Simulation summary

Q: What does r²SCAN give for LaScB2O6 (R-3) (+1.5% uniaxial strain along [11-20], other dimensions held) (remark: doubtful)?
A: The effective mass of electrons is 5.39 mₑ.

Task: estimate the PBE+D3(BJ) result for Mg2SnS3 (Immm).
Answer: effective mass of electrons 0.36 mₑ

Task: estimate the r²SCAN result for trigonal ordered Sn₀.₅Ge₀.₅O₂ (P321).
Answer: effective mass of electrons 0.44 mₑ

Task: estimate the r²SCAN result for orthorhombic GeSi₂O₆ (C222) (uniaxial [100] strain of -0.5%).
Answer: effective mass of electrons 0.53 mₑ

Task: estimate the GGA-PBE result for tetragonal ordered Hf₀.₅Zr₀.₅S₂ (I4₁/a).
Answer: effective mass of electrons 0.34 mₑ

Q: What does GGA-PBE give for rocksalt ytterbium(II) oxide?
A: The effective mass of electrons is 0.46 mₑ.

Task: estimate the r²SCAN+D3(BJ) result for orthorhombic KScTi₂O₆ (Amm2).
Answer: effective mass of electrons 2.96 mₑ

Task: estimate the r²SCAN result for NaCrO2 (C2/m) (+3% uniaxial strain along [001], other dimensions held).
Answer: effective mass of electrons 1.12 mₑ

Task: estimate the TPSS result for MgZn2In2O6 (R3m) (+0.8% biaxial strain in the (0001) plane).
Answer: effective mass of electrons 0.20 mₑ

Q: What does DFT-LDA give for Cd2Zn2S3Se (P3m1)?
A: The effective mass of electrons is 0.12 mₑ.

Task: estimate the GGA-PBEsol result for orthorhombic GeTiO₄ (Cmmm).
Answer: effective mass of electrons 0.56 mₑ

Task: estimate the GGA-PBE result for monoclinic Mg₃Pb₃Zn₂S₈ (C2/m) (remark: doubtful).
Answer: effective mass of electrons 0.32 mₑ

Q: What does TPSS give for a sheet of CdBr2 (on the lattice of HgBr2)?
A: The effective mass of electrons is 0.50 mₑ.

Q: What does GGA-PBEsol give for orthorhombic TiSO₅ (Pnma) (ε_biax = -0.8% in the (001) plane) (remark: doubtful)?
A: The effective mass of electrons is 1.03 mₑ.

Q: What does BLYP give for trigonal Cd₃HgZn₂Te₆ (P3m1) (under 4.5 GPa pressure)?
A: The effective mass of electrons is 0.07 mₑ.

Task: estimate the GGA-PBE result for trigonal Al₃PAsSb (P3m1).
Answer: effective mass of electrons 0.16 mₑ

Q: What does DFT-LDA give for cubic aluminum trifluoride (AlF₃) (Pm3̄m) (+2% biaxial (001) strain at constant perpendicular cell length)?
A: The effective mass of electrons is 0.55 mₑ.

Q: What does GGA-PBE give for Ba3Ti2SnO9 (Cmmm)?
A: The effective mass of electrons is 2.43 mₑ.

Q: What does r²SCAN give for CaSnO3 (Pm-3m) (on the lattice of CaTiO3)?
A: The effective mass of electrons is 0.31 mₑ.

Q: What does GGA-PBE give for zincblende gallium(III) phosphide (F4̄3m) (remark: doubtful)?
A: The effective mass of electrons is 0.10 mₑ.
As measured, GaP (F-43m) has an electron mass of 0.25 m_e (n-type, cyclotron mass, B along [100], pulsed-field cyclotron resonance).

Task: estimate the GGA-PBEsol result for tetragonal HfZr₂TiSe₈ (I4̄2m) (remark: doubtful: the gap is so narrow that the bands may be inverted).
Answer: effective mass of electrons 1.06 mₑ

Task: estimate the r²SCAN result for orthorhombic HfZrTi₂O₈ (Cmm2) (remark: doubtful).
Answer: effective mass of electrons 3.62 mₑ

Task: estimate the r²SCAN result for orthorhombic Pb₂ZrSnO₆ (Pmm2) (under uniaxial strain of +1.5% in the [100] direction, other dimensions fixed).
Answer: effective mass of electrons 0.36 mₑ

Q: What does GGA-PBEsol give for rhombohedral HfSi₂N₄ (R3m) (-3% biaxial (112̄0) strain at constant perpendicular cell length)?
A: The effective mass of electrons is 0.50 mₑ.

Q: What does mBJ give for monoclinic Hf₂Sn₂S₇Se (Cm)?
A: The effective mass of electrons is 0.28 mₑ.

Task: estimate the PBE+D3 result for rhombohedral aluminium carbide (ε_biax = +1.6% in the (0001) plane) (remark: doubtful).
Answer: effective mass of electrons 0.34 mₑ

Task: estimate the PBEsol+U result for a sheet of WMoO6 (+0.5% uniaxial strain along a shortest lattice vector).
Answer: effective mass of electrons 0.35 mₑ

Q: What does LAK give for tetragonal KScHf₂O₆ (I4̄2m) (remark: doubtful)?
A: The effective mass of electrons is 5.92 mₑ.

Q: What does GGA-PBEsol give for cubic trilithium bismuthide (Fm3̄m) (ε_biax = +2.4% in the (001) plane) (remark: doubtful: the gap is so narrow that the bands may be inverted)?
A: The effective mass of electrons is 0.37 mₑ.

Task: estimate the WC result for rhombohedral Cs₄CdNi₃F₁₂ (R3̄m) (remark: doubtful).
Answer: effective mass of electrons 6.96 mₑ

Task: estimate the DFT-LDA result for trigonal Ge₁₁Si (P3m1) (remark: doubtful).
Answer: effective mass of electrons 0.06 mₑ

Q: What does revPBE give for trigonal La₂YLuO₆ (P3m1) (uniaxial [112̄0] strain of +0.5%) (remark: doubtful)?
A: The effective mass of electrons is 1.77 mₑ.